DFT results

[DD-RSH-CAM] rhombohedral TiZrPb₂O₆ [R3m, #160], vanadium substituting for lead, 3a site, CN = 9 (O), d_avg = 2.77 Å: distance from the V atom to its nearest neighbour, O (charge -1) = 2.01 Å, displacement of the V atom from the lattice site (charge -1) = 0.73 Å, distance from the V atom to its nearest neighbour, O (charge -3) = 2.09 Å, displacement of the V atom from the lattice site (charge -3) = 1.37 Å